formula  symmetry  case  functional  remark  static permittivity
Au3Rb2KCs3Br3  No. 8  -  r²SCAN  -  5.6
Ba2Sb2O7  C2/m  -  GGA-PBEsol  -  20.1
MgNaBN2  No. 119  -2.25% uniaxial strain along [001]  r²SCAN  -  5.7
AlGa3P2As2  No. 25  at 1.5 GPa  GGA-PBEsol  doubtful  12.9